Q: What does r2SCAN on HSE06 geometries give for Cu on Ti's site in anatase TiO2 [I41/amd] (charge 0, spin 3/2, about C2v symmetry, nucleus: Ti with 6 O at 1.81 to 2.10 Å, 3.15 Å from the atom with the most spin, mean of 2 alike) (remark: not checked against measurements; a lower, rearranged state exists)?
A: The e²qQ/h of ⁴⁷Ti is 17.6 MHz.